* chalcopyrite-type ZnSnP$_2$: r2SCAN+rVV10 elongation ratio of the Wulff shape 1.083, flatness of the equilibrium crystal shape 1, percentage area of the main crystallographic form in the equilibrium habit 34 %, weighted surface energy of the Wulff shape 1.00 J/m^2, formation energy of a 5-nanometer particle -0.093 eV per atom, degree of sphericity of the equilibrium crystal habit 0.97
* Nb$_2$C [P-3m1]: r2SCAN+rVV10 elongation ratio of the Wulff shape 1, flatness of the equilibrium crystal shape 1.08, percentage area of the main crystallographic form in the equilibrium habit 53 %, weighted surface energy of the Wulff shape 2.96 J/m^2, formation energy of a 5-nanometer particle -0.257 eV per atom, degree of sphericity of the equilibrium crystal habit 0.92
* Zr$_8$O$_3$N [C2/m]: DFT (r2SCAN) elongation ratio of the Wulff shape 1.11, flatness of the equilibrium crystal shape 1.01, weighted surface energy of the Wulff shape 1.758 J/m^2, formation energy of a 5-nanometer particle -1.547 eV per atom, degree of sphericity of the equilibrium crystal habit 0.92
* Cu$_2$ZrTe$_3$ [C2/m]: r2SCAN+rVV10 elongation ratio of the Wulff shape 1.37, flatness of the equilibrium crystal shape 1.48, percentage area of the main crystallographic form in the equilibrium habit 35 %, weighted surface energy of the Wulff shape 0.464 J/m^2, formation energy of a 5-nanometer particle -0.494 eV per atom, degree of sphericity of the equilibrium crystal habit 0.85
* TaGa$_3$ [I4/mmm]: DFT (r2SCAN) elongation ratio of the Wulff shape 1.08, flatness of the equilibrium crystal shape 1, percentage area of the main crystallographic form in the equilibrium habit 48.1 %, weighted surface energy of the Wulff shape 1.29 J/m^2, formation energy of a 5-nanometer particle -0.043 eV per atom, degree of sphericity of the equilibrium crystal habit 0.94
* Nd2Fe4Co13 [R3m]: DFT (r2SCAN) elongation ratio of the Wulff shape 1.051, flatness of the equilibrium crystal shape 1, percentage area of the main crystallographic form in the equilibrium habit 36 %, weighted surface energy of the Wulff shape 1.95 J/m^2, formation energy of a 5-nanometer particle 0.162 eV per atom, degree of sphericity of the equilibrium crystal habit 0.96
* Er$_2$C$_2$Se [C2/c]: DFT (r2SCAN) elongation ratio of the Wulff shape 1.01, flatness of the equilibrium crystal shape 1.019, percentage area of the main crystallographic form in the equilibrium habit 65 %, weighted surface energy of the Wulff shape 0.77 J/m^2, formation energy of a 5-nanometer particle -0.990 eV per atom, degree of sphericity of the equilibrium crystal habit 0.82
* Ho$_5$Co$_2$Bi [I4/mcm]: r2SCAN+rVV10 elongation ratio of the Wulff shape 1, flatness of the equilibrium crystal shape 1.2, percentage area of the main crystallographic form in the equilibrium habit 29 %, weighted surface energy of the Wulff shape 1.15 J/m^2, formation energy of a 5-nanometer particle -0.139 eV per atom, degree of sphericity of the equilibrium crystal habit 0.95
* HfTiCu [P4/nmm]: DFT (r2SCAN) elongation ratio of the Wulff shape 1, flatness of the equilibrium crystal shape 1.087, percentage area of the main crystallographic form in the equilibrium habit 41 %, weighted surface energy of the Wulff shape 2.07 J/m^2, formation energy of a 5-nanometer particle 0.148 eV per atom, degree of sphericity of the equilibrium crystal habit 0.96
* α-Li$_3$BN$_2$: r2SCAN+rVV10 (remark: with most of the surface rearranged) elongation ratio of the Wulff shape 1, flatness of the equilibrium crystal shape 1.474, percentage area of the main crystallographic form in the equilibrium habit 64 %, weighted surface energy of the Wulff shape 0.95 J/m^2, formation energy of a 5-nanometer particle -0.903 eV per atom, degree of sphericity of the equilibrium crystal habit 0.88
* Cr$_3$MnAl$_2$ [P4mm]: DFT (r2SCAN) elongation ratio of the Wulff shape 1.02, flatness of the equilibrium crystal shape 1, percentage area of the main crystallographic form in the equilibrium habit 37 %, weighted surface energy of the Wulff shape 1.817 J/m^2, formation energy of a 5-nanometer particle 0.052 eV per atom, degree of sphericity of the equilibrium crystal habit 0.93
* ScZr2Sn [Cmcm]: DFT (r2SCAN) elongation ratio of the Wulff shape 1.01, flatness of the equilibrium crystal shape 1.644, percentage area of the main crystallographic form in the equilibrium habit 42 %, weighted surface energy of the Wulff shape 1.24 J/m^2, formation energy of a 5-nanometer particle -0.207 eV per atom, degree of sphericity of the equilibrium crystal habit 0.88